{"compound": "hydroxylated bixbyite Y2O3(111), with 3.1 bridging OH per nm²", "system": "surface Y atom (bonded to 5 O, and to O of the adsorbate; 1.3 Å below the adsorbate-free surface's top heavy atom; one of 2 alike) beside the adsorbed product of the step O-H* + MoO2Cl2 → O-MoO2Cl* + HCl, coverage 0.52 per nm²", "method": "HSE06 ΔSCF on r2SCAN+rVV10 geometries", "remark": "its lab check passed, but had no case like this; its calibration, in a metal, may not carry over; the product may have lower forms; less sure for a transition metal in a compound", "EB(Y 3d5/2) (adsorbate-free surface E_vac = 0, calibrated to one experimental line) [eV]": 160.22}